* ThHg2Sn(001) slab (P4/mmm, #123): r2SCAN surface energy σ 0.74 J m⁻²
* SrGaAsO(11-21) slab (P63mc, #186): r2SCAN surface energy σ 0.83 J m⁻²
* ordered Sn0.5Ge0.5Se(012) slab (Pmc21, #26): r2SCAN+rVV10 surface energy σ 0.36 J m⁻²
* RbCr3S5(20-1) slab (C2/m, #12): r2SCAN (remark: may be polar) surface energy σ 0.49 J m⁻²
* C22H4O2F8(1-10) slab (P-1, #2): r2SCAN+rVV10 surface energy σ 0.19 J m⁻²
* Li2Sr3Sc2O5S2(103) slab (I4/mmm, #139): r2SCAN surface energy σ 0.91 J m⁻²
* ZnIn2SnP4(211) slab (I-42m, #121): r2SCAN surface energy σ 0.83 J m⁻²
* Ga2O3 (gallium oxide) (Cc, #9), (010) facet: r2SCAN surface energy σ 1.20 J m⁻²
* PbZnF6(01-12) slab (R-3, #148): r2SCAN surface energy σ 0.37 J m⁻²
* Zr9S2(112) slab (I41/amd, #141): r2SCAN surface energy σ 1.63 J m⁻²
* ScInSe2(0001) slab (R-3m, #166): r2SCAN+rVV10 surface energy σ 0.24 J m⁻²
* PdCdSb (F-43m), (111) surface: r2SCAN surface energy σ 0.74 J m⁻²
* AgCuZnGeTe4(110) slab (I-4, #82): r2SCAN surface energy σ 0.37 J m⁻²
* Fe2AuGaTe4(101) slab (I-42m, #121): r2SCAN+rVV10 surface energy σ 0.44 J m⁻²
* CsMgH3(11-26) slab (R-3m, #166): r2SCAN surface energy σ 0.33 J m⁻²
* pseudocubic Si3P4(110) slab (P-43m, #215): r2SCAN surface energy σ 0.99 J m⁻²